Computed values

Formula; Space group; Functional; Formation energy [eV/atom]
Sc2Pd6B; Fm-3m, No. 225; DFT-PBEsol; -0.81